Simulation summary

At the GGA-PBE level, orthorhombic BaTh4Ir5(0 1 0) surface (Cmcm, orthorhombic) shows a workfunction of 1.66 eV.

According to the DFT code (rVV10), CAN-type SiO2 at 445 K and 3 bar (SF6 alone) has an intracrystalline transport barrier of 0.849 RT.